Simulation summary

[r2SCAN meta-GGA] hydrogen at an interstitial site near the junction of monoclinic-phase HfO₂(001) and amorphous SiO₂, on the a-SiO₂ side, 4.4 Å from interface 2, bonds: 1 O at charge +1, 1 Si at charge -1 (remark: one site in one model; a metastable level in HSE06; the same calculation in HSE06 missed its lab check): trap energy above the monoclinic HfO₂ valence band, 0/-1 transition = 1.84 eV